Compound, System, Functional, Remark, Δ(E_CBM − EF) at the top interface relative to the stoichiometric termination [eV]
shorted metal-ferroelectric-metal structure of Pca2_1 Hf₀.₅Zr₀.₅O₂(001) with N-terminated TiN(111) as top and bottom electrodes, "8 cation planes thick, ordered alloy, rock-salt TiN strained to fit the film, abrupt single-domain model, polarization counted from cubic fluorite, with 1/2 O added and 1/2 H added for each outermost cation at its top interface, polarized toward the top interface", r2SCAN+rVV10, not checked against measurements; an electrode reconstructed; an electrode reconstructed in the reference capacitor, -1.89
(001)-oriented polar orthorhombic Hf₀.₅Zr₀.₅O₂ film (space group Pca2_1) between two short-circuited RuAl(110) electrodes, "8 cation planes thick, ordered alloy, CsCl-type RuAl strained to fit the film, abrupt single-domain model, polarization counted from cubic fluorite, with 1/2 O removed and 1/2 N added for each outermost cation at its top interface, polarized away from the top interface", PBEsol on r2SCAN+rVV10 geometries, not checked against measurements, 0.02
Mo(110)/wz-Al₀.₆₇Sc₀.₃₃N(0001)/Mo(110) heterostructure under short-circuit conditions, "8 cation planes thick, ordered alloy with zigzag chains of the rarer cation, bcc Mo strained to fit the film, single domain, with Si in place of all the outermost cations at its top interface, polarized toward the top interface", TASK on r2SCAN+rVV10 geometries, not checked against measurements, 0.72
a shorted capacitor of polar (Pca21) Hf0.5Zr0.5O2 (111) between Rh(111) electrodes, "6 cation planes thick, ordered alloy, fcc Rh strained to fit the film, abrupt single-domain model, polarization counted from cubic fluorite, with 1/2 O removed and 1/2 N added for each outermost cation at its top interface, polarized away from the top interface", PBEsol on r2SCAN+rVV10 geometries, not checked against measurements, -0.17
polar Pca2_1 ZrO₂(001) slab between the (110) faces of two molybdenum electrodes shorted together, "8 cation planes thick, bcc Mo strained to fit the film, abrupt single-domain model, polarization counted from cubic fluorite, with 1/2 N added for each outermost cation at its top interface, polarized away from the top interface", PBEsol on r2SCAN+rVV10 geometries, not checked against measurements, 0.09
shorted metal-ferroelectric-metal structure of Pca2_1 Hf₀.₅Zr₀.₅O₂(001) with Ta-terminated TaN(111) as top and bottom electrodes, "8 cation planes thick, ordered alloy, rock-salt TaN strained to fit the film, abrupt single-domain model, polarization counted from cubic fluorite, with 1/2 O removed and 1/2 N added for each outermost cation at its top interface, polarized toward the top interface", TASK on r2SCAN+rVV10 geometries, "not checked against measurements; an electrode reconstructed; a band edge is near the Fermi level in r2SCAN+rVV10, so carriers may spill into the film; electrons in the film probably pin an interface's barrier; an electrode reconstructed in the reference capacitor", -2.04
polar o-phase (Pca21) Hf₀.₅Zr₀.₅O₂ (001) layer between two grounded Si-terminated CoSi₂ (001) contacts, "8 cation planes thick, ordered alloy, fluorite-type CoSi2 strained to fit the film, abrupt single-domain model, polarization counted from cubic fluorite, with 1/2 O removed and 1/2 N added for each outermost cation at its top interface, polarized away from the top interface", r2SCAN+rVV10, not checked against measurements; the electrode is strained by up to 5.1%, -0.03